{"formula": "CaSc2Si2", "sg": "Pmmn", "xc": "r2SCAN meta-GGA", "net magnetic moment μ [μB/atom]": 0.00}
{"formula": "Li2HgTe2 (110) surface", "sg": "I-42d", "xc": "r²SCAN+rVV10", "surface energy per unit area [J/m2]": 0.31}